With RPBE//r2SCAN+rVV10, we obtain for the ligand transfer F* + HCOOH → HCOO* + HF, which hands HCOO to a top Si atom (originally bonded to 3 O and 1 F) on amorphous-phase SiO2, θ(F) = 4.1 nm⁻² (1.45 nm² cell) (remark: not checked against measurements; one patch of a glass that a learned potential made; the surface is metastable, as it has a lower form) an E_ads of the reactant prior to reaction (more negative = stronger binding) of 0.21 eV, an energy of the separated products relative to the separated reactants of 0.74 eV, an energy of the adsorbed products relative to the separated reactants, before desorption of 0.59 eV and a desorption energy (E_des) of the gas-phase product of 0.14 eV.

With HSE06-D3(BJ)//r2SCAN+rVV10 with a ωB97M-V cluster correction, we obtain for the etch step (*Si)Si(OH)3 + HF(g) → *SiH + SiF(OH)3(g) (HF breaking the last Si-Si back bond; once the site has reacted with 2 H2O) on H-terminated Si(110) (one H per surface Si atom) (1.25 nm² cell) (remark: not checked against measurements) an E_ads = E(surface + reactant) − E(surface) − E(reactant) of -0.46 eV.